DFT results

Sn3Ge3N8 [Pm], neutral Sn-on-Ge antisite (site 3 of 3), 28-atom cell, from the pure elements / PBE+D3(BJ) (remark: doubtful: it includes the strain energy of another functional's geometry) / defect formation enthalpy ΔHf: 0.64 eV
GeBiScTe4, neutral Sc vacancy in a sheet, 28-atom cell, from the pure elements / PBEsol (remark: doubtful: the cell, or its vacuum, may be too small for this result) / defect formation enthalpy ΔHf: 3.90 eV